Simulation summary

At the BEEF-vdW on rescaled rev-vdW-DF2 geometries level, outward H diffusion at Rh(100) (H coverage 15.5 atoms/nm² (9 per cell), most weakly bound atom moving from its most stable subsurface site (depth ≤ 2.15 Å) to its most stable surface site, the rest staying adsorbed) (remark: not checked against measurements) shows an overall classical barrier height (ZPE excluded) of 0.21 eV.

At the ωB97M-V//r2SCAN+rVV10 level, the reaction N-H* + N-Hf(NH2)3* → (N)2Hf(NH2)2* + NH3 (condensation; following N-H* + HfCl4 → N-HfCl3* + HCl and then N-HfCl3* + NH3 → N-HfCl2(NH2)* + HCl and then N-HfCl2(NH2)* + NH3 → N-HfCl(NH2)2* + HCl and then N-HfCl(NH2)2* + NH3 → N-Hf(NH2)3* + HCl; the grafted Hf is bonded to one NH and one NH2 of the surface) on AlN(10-10) passivated with NH2 on Al and H on N, one on each top-layer atom (A = 0.93 nm² per surface cell) (remark: not checked against measurements; the path ends above the lowest product, and the step's own rise may be far lower) shows an energetic span of the reaction path, desorption included (largest rise from any state to a later one) of 1.57 eV.

At the ωB97M-V//r2SCAN+rVV10 level, the reaction N-H* + HfCl4 → N-HfCl3* + HCl (first ligand exchange) on (0001) surface of β-Si3N4 covered by 6.0 NH2 and 6.0 NH per nm² (A = 1.50 nm² per surface cell) (remark: r2SCAN+rVV10 missed its lab check on barriers; a higher saddle may lie on the way; a lower path may exist; the path ends above the lowest product, and the step's own rise may be far lower) shows an energetic span of the reaction path, desorption included (largest rise from any state to a later one) of 1.01 eV.

At the rev-vdW-DF2//r2SCAN+rVV10 level, the etch step *NiI + *I → NiI2(g) (the Ni is an adatom, and takes I from the terrace) on Ni(111) bearing 1.2 terrace I per nm² (surface area of 0.83 nm² per cell) (remark: not checked against measurements; the open-shell product is less sure) shows an effective barrier including desorption, defined as the largest rise from any state to a later state of 4.08 eV.

According to rev-vdW-DF2, outward O diffusion at Pt(111) (O coverage 10.6 atoms/nm² (5 per cell), most weakly bound atom moving from its most stable subsurface site (depth ≤ 2.15 Å) to its most stable surface site, the rest staying adsorbed) (remark: not checked against measurements; the layer reconstructs the surface, and other reconstructions may be lower) has an overall classical barrier height (ZPE excluded) of 0.93 eV, a ΔZPE‡ of -0.04 eV and a pre-exponential factor at 300 °C of 9.7e+12 s⁻¹.

According to HSE06-D3(BJ)//r2SCAN+rVV10, the etch step (*O)2SiF2 + HF(g) + NH3(g) → (*O)SiF3 + *OH + NH3(g) (HF breaking the Si-O back bond, with NH3 as the proton's relay) on a-SiO2 with 4.1 OH/nm² (four-coordinate silicon site, initial bond distances 1.58 and 1.58 Å to fluorine, 1.59 and 1.61 Å to oxygen, 1.45 nm² cell) (remark: r2SCAN+rVV10 missed its lab check on barriers; a barrierless path may exist; a better way to the gas may need less; a higher saddle may lie on the way; one patch of a glass that a learned potential made; one site of one small amorphous model; the reference surface relaxed to a lower form; the saddle covers only a later part of the step; the surface is metastable, as it has a lower form) has an effective barrier including desorption, defined as the largest rise from any state to a later state of 1.58 eV.

According to r2SCAN+rVV10 on rescaled rev-vdW-DF2 geometries, outward diffusion of B at the Mo(100) surface (1.3 B atoms/nm², from its most stable site up to 2.15 Å deep to that on the surface) (remark: not checked against measurements; a host atom moved far off its site; metastable, as a structure with a displaced host atom lies lower; the saddle leads to a state with a displaced host atom) has an overall classical barrier height (ZPE excluded) of 0.57 eV.

According to RPBE//r2SCAN+rVV10, the etch step *In + *OH + HCl(g) + H2O(g) → *In-Cl + H2O(g) + H2O(g) (HCl turning OH into H2O, with H2O as the proton's relay) on hydroxylated C-type (bixbyite) In2O3(111) with 3.4 bridging OH per square nanometre (simulation cell of 1.78 nm²) (remark: not checked against measurements; a higher saddle may lie on the way; includes a rearrangement after desorption; no saddle was found; the barrier from the intact adsorbed state is unknown) has an overall reaction barrier, taken as the greatest climb from any state to a later one on the energy profile including desorption of 0.47 eV.

At the HSE06-D3(BJ)//r2SCAN+rVV10 level, the ligand transfer F* + GaCl3 → Cl* + GaFCl2, which hands Cl to a top Al atom (originally bonded to 3 O and 3 F) on fluorinated α-Al2O3(0001), θ(F) = 15.3 nm⁻² (surface area of 1.37 nm² per cell) (remark: r2SCAN+rVV10 missed its lab check on barriers; a surface atom is also pulled from its site; the product has a lower form) shows an effective barrier including desorption, defined as the largest rise from any state to a later state of 3.64 eV.

According to rev-vdW-DF2, diffusion of O toward the bulk at the Al/Ru-terminated RuAl(110) surface (most weakly bound O adatom at a coverage of 5.3 atoms/nm² (4 per cell), the rest remaining adsorbed, from its most stable surface site to its most stable subsurface site within 2.15 Å of the surface) (remark: not checked against measurements) has an overall classical barrier height (ZPE excluded) of 1.53 eV, a ΔZPE‡ of -0.02 eV and a pre-exponential factor at 300 °C of 6e+12 s⁻¹.

According to BEEF-vdW on rescaled rev-vdW-DF2 geometries, H out-diffusion at the ferromagnetic Co(0001) surface (H coverage 10.5 atoms/nm² (5 per cell), most weakly bound atom moving from its most stable subsurface site (depth ≤ 2.15 Å) to its most stable surface site, the rest staying adsorbed) (remark: not checked against measurements) has an overall classical barrier height (ZPE excluded) of 0.18 eV.

According to ωB97M-V//r2SCAN+rVV10, the ligand transfer F* + AlCl3 → Cl* + AlFCl2, which hands Cl to the added Al atom (originally bonded to 5 F) on α-AlF3 (01-12) surface with one additional AlF3 unit on it (surface area of 1.92 nm² per cell) (remark: r2SCAN+rVV10 missed its lab check on barriers; a higher saddle may lie on the way; a lower path may exist; a more strongly bound state lies off this path; the barrier may be largely the molecule's release from another site) has an effective barrier including desorption, defined as the largest rise from any state to a later state of 2.52 eV.